| Formula | Symmetry | System | Theory | Remark | Isotropic part of the ²⁹Si hyperfine tensor [MHz] | ²⁹Si anisotropic hyperfine parameter b (with A∥ = a + 2b) [MHz] |
|---|---|---|---|---|---|---|
| 4H-silicon carbide | - | vanadium dopant on a silicon site, 4H polytype, charge -1, spin 1, on the quasi-cubic site of Si, about C3v symmetry, nucleus: Si with 4 C at 1.84 to 1.90 Å, 3.09 Å from the atom with the most spin, mean of 6 alike | DD-PBE0 on HSE06 geometries | the isotropic part lacks core polarization | -17.2 | -0.94 |
| diamond cubic Si | Fd-3m | Au on Si's site next to interstitial Fe, charge 0, spin 3/2, about Cs symmetry, nucleus: Si with 4 Si at 2.34 to 2.40 Å and 1 Fe at 2.61 Å, 2.61 Å from the atom with the most spin | r²SCAN on HSE06 geometries | the isotropic part lacks core polarization | -11.6 | 1.16 |